formula	symmetry	system	functional	magnetic moment of Pt in the lowest-energy state [Bohr magnetons]	ground-state relaxation volume [Å3]	closest Pt-B contact in the lowest-energy structure [angstrom]	closest Pt-Zr contact in the lowest-energy structure [angstrom]
ZrB<sub>2</sub>	#191	platinum hopping between interstitial positions	r²SCAN	0	29.6	2.07	2.67